DFT results

orthorhombic Ni5SrP3 [Cmcm], r2SCAN structure, axes a < c < b by PBEsol + Boltzmann transport with a constant relaxation time (remark: the same calculation in r2SCAN missed its lab check on Hall coefficients for a constant mean free path; a component's sign depends on the scattering that is assumed) => 295 K ordinary Hall coeff. (low field, B along a, − for electrons, + for holes) 3.74 ×10⁻¹⁰ m³/C, ordinary RH (B ∥ b, B → 0, 295 K) 0.400 ×10⁻¹⁰ m³/C, 295 K low-field ordinary Hall coefficient (B along c, electrons negative, holes positive) 2.36 ×10⁻¹⁰ m³/C, low-field ordinary Hall constant at 295 K, averaged over field directions (positive if hole-like) 2.17 ×10⁻¹⁰ m³/C